Calculated properties

Sc6Cu2Ag in Immm was studied in r²SCAN, where its volume equals 20.5 Å^3/atom.
rhombohedral Yb3ScO6 in R-3 was studied in r²SCAN, where its volume equals 13.5 Å^3/atom.